DFT results

When a neutral B atom on Ga's site in H-covered GaN(0001) with a 2×2 N-adatom reconstruction (1.05 nm² simulation cell) is calculated with rev-vdW-DF2//r2SCAN+rVV10 (remark: r2SCAN+rVV10 missed its lab check), the segregation energy from the fifth atomic layer to the top atomic layer (a covered site) (negative if favourable) is -0.54 eV and the segregation energy from the fifth atomic layer to the third atomic layer (negative if favourable) is -0.23 eV.
We ran RPBE//r2SCAN+rVV10 on a neutral Ca atom on Ga's site in H-covered GaN(0001)-2×2 with N adatoms (1.05 nm² cell) (remark: r2SCAN+rVV10 missed its lab check; includes a rearrangement of the surface; other bonds change too; the polar slab has an unscreened field) and found that its segregation energy from the fifth atomic layer to the top atomic layer (a covered site) (negative if favourable) is -0.99 eV.
When a neutral In atom on Ga's site in H-covered GaN(0001) with a 2×2 N-adatom reconstruction (1.05 nm² simulation cell) is calculated with HSE06-D3(BJ)//r2SCAN+rVV10 (remark: r2SCAN+rVV10 missed its lab check), the segregation energy from the fifth atomic layer to the top atomic layer (a covered site) (negative if favourable) is -0.19 eV, the segregation energy from the fifth atomic layer to the top atomic layer (a site that bears an adatom) (negative if favourable) is -0.67 eV and the segregation energy from the fifth atomic layer to the third atomic layer (negative if favourable) is -0.69 eV.